DFT results

Q: What does HSE06 hybrid DFT give for Ba$_{2}$Si$_{3}$O$_{8}$ (space group P2$_{1}$/c)?
A: The calculated direct band gap is 6.35 eV and the bandgap calculated with spin–orbit coupling (SOC) is 6.35 eV.

Q: What does r2SCAN+U give for Cu$_{3}$ZnW$_{4}$O$_{16}$ (space group P1)?
A: The modulus of elasticity in shear is 56 GPa and the Young's modulus (Y) is 147 GPa.

Q: What does r2SCAN+rVV10 give for CdIn$_{4}$Sb$_{4}$S (space group I$\bar{4}$)?
A: The formation energy is -0.24 eV/atom.

Q: What does r2SCAN meta-GGA give for Zr6N (space group R-3)?
A: The line resistivity at 8 nm linewidth and 300 K (square cross-section, r2SCAN) is 80.6 μΩ·cm.

Task: estimate the HSE06 hybrid DFT result for ordered Mg$_{0.2}$Cd$_{0.8}$Se (space group P3m1).
Answer: formation energy -0.89 eV/atom

Q: What does r2SCAN meta-GGA give for the (101) surface of HfO2 (space group P42/nmc)?
A: The ionization potential is 7.29 eV.

Task: estimate the r2SCAN meta-GGA result for CaMg$_{4}$Au$_{2}$ (space group P4$_{2}$/mnm).
Answer: ω$_{p}$,min over all directions 4.50 eV, plasma frequency maximized over polarization directions 5.87 eV, Drude plasma frequency for E ∥ a 4.50 eV, intraband plasma frequency for b-axis polarisation 4.50 eV, c-axis plasma frequency 5.87 eV and rms electron velocity at the Fermi level 7.76 10⁵ m/s

Task: estimate the DFT (PBEsol) result for MgAg$_{6}$Sn (space group P4/mmm).
Answer: ρ 9.36 g/cm^3, energy relative to competing phases 12 meV/atom and density of states at the Fermi level 0.30 per eV per atom